Relaxed structures from a DFT study of N on O's site next to a vacancy of O in La2O3 (P-3m1); at a 4-fold site of O and a 6-fold site of O

They can include metastable forms, forms that only their symmetry keeps from distorting, and reference structures, such as a clean host or a free molecule. Many lattices were held, and may come from another functional. Learned potentials proposed many of the starting structures, and made any amorphous part.

A supercell with the defect (28 La, 1 N and 40 O atoms, charge -1), relaxed in r2SCAN:
69
Lattice="9.8381 -3.408 0 1.9676 -10.224 -6.127 -1.9676 10.224 -6.127" pbc="T T T"
O 9.797 -3.4 -12.229
La 1.965 -1.14 -10.764
La 5.883 -1.142 -10.761
La -0.021 2.295 -10.758
La 7.871 -4.525 -10.746
O 9.848 -5.682 -10.093
O 3.923 -2.289 -10.107
O 7.848 -2.253 -10.089
O 1.944 1.137 -10.11
O 5.914 1.139 -10.114
O 9.833 -7.951 -8.305
O 5.918 -7.933 -8.269
O 3.932 -4.562 -8.302
O 7.883 -4.541 -8.325
O 1.985 -1.13 -8.31
O 5.863 -1.132 -8.3
O 3.928 2.239 -8.297
O -0.03 2.286 -8.327
O 7.885 2.28 -8.312
La 5.943 1.15 -7.677
La 1.906 1.153 -7.675
La 7.877 -9.076 -7.623
La 1.964 -5.684 -7.629
La 5.916 -5.66 -7.619
La 9.848 -5.673 -7.64
La 3.923 -2.321 -7.645
La 7.85 -2.273 -7.629
La -0.007 4.545 -7.627
La 3.94 4.52 -7.628
O 3.94 -6.851 -6.151
O 5.975 -3.467 -6.176
O 1.901 -3.446 -6.177
O 9.785 -3.375 -6.176
O 7.918 0.015 -6.155
O 5.903 -10.18 -6.098
O 9.881 -10.203 -6.108
O 7.884 -6.789 -6.139
O 1.947 3.399 -6.112
O 5.914 3.405 -6.129
O -0.043 6.77 -6.101
O 3.967 6.789 -6.099
La 5.892 -7.96 -4.62
La 9.857 -7.949 -4.634
La 7.867 -4.556 -4.612
La 3.944 -4.504 -4.588
La 0.019 2.26 -4.609
La 3.94 2.31 -4.572
La 7.869 2.26 -4.615
La 1.957 5.674 -4.643
La 1.962 -1.172 -4.545
La 5.926 -1.172 -4.549
O 1.973 -5.667 -3.955
N 3.943 -2.254 -3.956
O 3.93 4.567 -3.953
O 5.912 -5.696 -3.944
O 9.81 -5.694 -3.934
O 7.913 -2.301 -3.926
O 1.99 1.141 -3.932
O 5.889 1.135 -3.936
O -0.001 4.531 -3.948
O 0.006 2.266 -2.154
O 3.949 -4.581 -2.119
O 7.862 -4.56 -2.147
O 1.925 -1.125 -2.085
O 5.957 -1.122 -2.089
La 3.944 -2.273 -1.569
La 9.824 -5.691 -1.484
La 7.894 -2.296 -1.485
La 1.98 1.157 -1.488

A supercell with the defect (28 La, 1 N and 40 O atoms, charge -1), relaxed in HSE06:
69
Lattice="9.8381 -3.408 0 1.9676 -10.224 -6.127 -1.9676 10.224 -6.127" pbc="T T T"
O 9.781 -3.4 -12.229
La 1.96 -1.142 -10.756
La 5.881 -1.14 -10.752
La 7.867 -4.52 -10.739
La -0.026 2.299 -10.749
O 9.845 -5.682 -10.091
O 3.92 -2.291 -10.115
O 7.844 -2.25 -10.085
O 1.937 1.133 -10.109
O 5.914 1.141 -10.118
O 9.832 -7.951 -8.309
O 5.917 -7.932 -8.267
O 3.931 -4.563 -8.305
O 7.882 -4.539 -8.33
O 1.984 -1.133 -8.319
O 5.859 -1.132 -8.31
O 3.923 2.239 -8.307
O -0.031 2.289 -8.33
O 7.881 2.281 -8.319
La 9.845 -5.675 -7.651
La 3.92 -2.32 -7.665
La 1.901 1.151 -7.687
La 5.939 1.151 -7.692
La 7.877 -9.07 -7.63
La 1.961 -5.684 -7.636
La 5.919 -5.655 -7.627
La 7.851 -2.273 -7.636
La -0.014 4.546 -7.633
La 3.941 4.518 -7.638
O 3.934 -6.863 -6.151
O 1.896 -3.45 -6.178
O 5.979 -3.475 -6.182
O 9.779 -3.362 -6.185
O 7.923 0.023 -6.16
O 5.9 -10.168 -6.088
O 9.892 -10.195 -6.104
O 7.889 -6.781 -6.147
O 1.941 3.398 -6.105
O 5.913 3.406 -6.139
O -0.059 6.756 -6.096
O 3.977 6.782 -6.097
La 5.885 -7.965 -4.614
La 9.861 -7.947 -4.628
La 7.865 -4.557 -4.607
La 3.944 -4.504 -4.573
La 0.019 2.259 -4.601
La 3.938 2.309 -4.557
La 7.871 2.261 -4.608
La 1.955 5.666 -4.633
La 1.969 -1.173 -4.526
La 5.921 -1.169 -4.53
O 1.974 -5.663 -3.951
O 3.929 4.566 -3.95
O 5.911 -5.696 -3.946
O 9.812 -5.69 -3.935
N 3.944 -2.258 -3.942
O 7.908 -2.3 -3.926
O 1.99 1.14 -3.922
O 5.887 1.136 -3.927
O -0.003 4.528 -3.942
O 7.86 -4.562 -2.156
O 0.004 2.264 -2.157
O 3.95 -4.582 -2.115
O 1.927 -1.127 -2.075
O 5.955 -1.12 -2.081
La 3.945 -2.276 -1.574
La 9.818 -5.694 -1.494
La 7.896 -2.3 -1.495
La 1.978 1.161 -1.492

A supercell with the defect (28 La, 1 N and 40 O atoms, charge -1), relaxed in PBEsol:
69
Lattice="9.8381 -3.408 0 1.9676 -10.224 -6.127 -1.9676 10.224 -6.127" pbc="T T T"
O 9.777 -3.402 -12.23
La 1.959 -1.142 -10.755
La -0.029 2.299 -10.753
La 7.867 -4.517 -10.74
La 5.879 -1.141 -10.75
O 9.845 -5.681 -10.086
O 3.919 -2.292 -10.108
O 7.843 -2.249 -10.081
O 1.934 1.134 -10.106
O 5.916 1.142 -10.111
O 9.832 -7.951 -8.311
O 5.919 -7.931 -8.273
O 3.931 -4.564 -8.31
O 7.882 -4.537 -8.332
O 1.984 -1.131 -8.319
O 5.855 -1.13 -8.306
O 3.921 2.234 -8.301
O -0.033 2.289 -8.337
O 7.884 2.281 -8.326
La 3.919 -2.328 -7.663
La 1.893 1.153 -7.689
La 5.947 1.156 -7.692
La 7.877 -9.071 -7.631
La 1.961 -5.686 -7.634
La 5.919 -5.655 -7.623
La 9.843 -5.674 -7.648
La 7.85 -2.273 -7.633
La -0.013 4.546 -7.632
La 3.941 4.517 -7.637
O 3.938 -6.865 -6.156
O 1.897 -3.452 -6.178
O 5.979 -3.481 -6.179
O 9.773 -3.361 -6.19
O 7.931 0.025 -6.161
O 5.902 -10.165 -6.087
O 9.891 -10.196 -6.104
O 7.888 -6.779 -6.149
O 1.939 3.405 -6.104
O 5.917 3.407 -6.145
O -0.061 6.753 -6.091
O 3.976 6.784 -6.095
La 5.884 -7.969 -4.613
La 9.861 -7.948 -4.632
La 7.862 -4.558 -4.607
La 3.945 -4.506 -4.575
La 0.02 2.261 -4.601
La 3.938 2.315 -4.557
La 7.873 2.261 -4.609
La 1.955 5.666 -4.635
La 1.96 -1.175 -4.523
La 5.93 -1.172 -4.529
O 1.975 -5.664 -3.951
O 5.909 -5.701 -3.94
O 9.809 -5.691 -3.929
N 3.945 -2.254 -3.945
O 7.911 -2.301 -3.921
O 1.993 1.139 -3.924
O 5.886 1.135 -3.929
O -0.003 4.528 -3.936
O 3.93 4.566 -3.947
O 7.858 -4.562 -2.158
O 0.006 2.263 -2.159
O 3.95 -4.577 -2.124
O 1.927 -1.129 -2.085
O 5.956 -1.122 -2.091
La 3.946 -2.275 -1.573
La 9.816 -5.694 -1.491
La 7.896 -2.302 -1.492
La 1.98 1.162 -1.492

A supercell with the defect (28 La, 1 N and 40 O atoms, charge -1), relaxed in RPBE:
69
Lattice="9.8381 -3.408 0 1.9676 -10.224 -6.127 -1.9676 10.224 -6.127" pbc="T T T"
O 9.802 -3.397 -12.228
La 1.97 -1.14 -10.759
La 5.883 -1.142 -10.755
La -0.016 2.29 -10.755
La 7.873 -4.525 -10.746
O 9.853 -5.678 -10.089
O 3.926 -2.285 -10.099
O 7.848 -2.253 -10.084
O 1.948 1.134 -10.099
O 5.914 1.135 -10.103
O 9.829 -7.953 -8.307
O 5.916 -7.936 -8.281
O 3.933 -4.562 -8.295
O 7.882 -4.545 -8.323
O 1.99 -1.131 -8.29
O 5.863 -1.132 -8.278
O 3.93 2.237 -8.274
O -0.025 2.284 -8.321
O 7.885 2.281 -8.306
La 1.912 1.15 -7.66
La 5.943 1.147 -7.661
La 7.874 -9.076 -7.63
La 1.963 -5.682 -7.627
La 5.916 -5.664 -7.62
La 9.848 -5.675 -7.636
La 3.925 -2.319 -7.628
La 7.855 -2.277 -7.624
La -0.005 4.544 -7.627
La 3.941 4.524 -7.625
O 3.943 -6.862 -6.151
O 1.899 -3.453 -6.177
O 5.975 -3.476 -6.171
O 9.781 -3.378 -6.177
O 7.927 0.018 -6.154
O 5.905 -10.178 -6.097
O 9.874 -10.207 -6.11
O 7.877 -6.799 -6.14
O 1.944 3.408 -6.115
O 5.921 3.415 -6.127
O -0.039 6.778 -6.098
O 3.968 6.798 -6.1
La 5.893 -7.964 -4.614
La 9.855 -7.952 -4.631
La 7.865 -4.556 -4.613
La 3.945 -4.504 -4.59
La 1.966 -1.171 -4.56
La 5.918 -1.171 -4.564
La 0.015 2.264 -4.613
La 3.939 2.307 -4.587
La 7.872 2.264 -4.618
La 1.958 5.678 -4.641
O 1.974 -5.671 -3.958
N 3.942 -2.254 -3.972
O 1.989 1.14 -3.953
O 5.887 1.135 -3.957
O 3.93 4.567 -3.961
O 5.912 -5.701 -3.942
O 9.81 -5.695 -3.942
O 7.909 -2.299 -3.934
O 0 4.535 -3.947
O 0.006 2.266 -2.157
O 3.95 -4.574 -2.123
O 7.862 -4.557 -2.147
O 1.929 -1.123 -2.096
O 5.952 -1.12 -2.102
La 3.943 -2.27 -1.58
La 9.826 -5.689 -1.488
La 7.89 -2.291 -1.489
La 1.979 1.158 -1.494
